Within r2SCAN meta-GGA, diamond cubic Si [No. 227] is found to have an E<sub>b</sub> (hydrogenic acceptor) of 32.2 meV, an effective Bohr radius of a hydrogenic acceptor of 19.1 angstrom, a hydrogenic donor binding energy of 30.1 meV, a donor Bohr radius of 19.9 angstrom and a static permittivity ε<sub>s</sub> in the screened Coulomb potential of a point charge of 11.7.
Within r2SCAN meta-GGA, orthorhombic Sr<sub>2</sub>Si [No. 62] is found to have an E<sub>b</sub> (hydrogenic acceptor) of 13.1 meV, an effective Bohr radius of a hydrogenic acceptor of 21.0 angstrom, a hydrogenic donor binding energy of 7.4 meV, a donor Bohr radius of 38.1 angstrom and a static permittivity ε<sub>s</sub> in the screened Coulomb potential of a point charge of 24.9.
Within r2SCAN+rVV10, AlSbSe<sub>3</sub> [No. 36] is found to have an E<sub>b</sub> (hydrogenic acceptor) of 79.4 meV, an effective Bohr radius of a hydrogenic acceptor of 5.3 angstrom, a hydrogenic donor binding energy of 68.6 meV, a donor Bohr radius of 5.8 angstrom and a static permittivity ε<sub>s</sub> in the screened Coulomb potential of a point charge of 18.2.
Within r2SCAN+rVV10, GeSbTe<sub>3</sub> [No. 148] is found to have an E<sub>b</sub> (hydrogenic acceptor) of 9.0 meV, an effective Bohr radius of a hydrogenic acceptor of 22.0 angstrom, a hydrogenic donor binding energy of 1.4 meV, a donor Bohr radius of 153.6 angstrom and a static permittivity ε<sub>s</sub> in the screened Coulomb potential of a point charge of 34.1.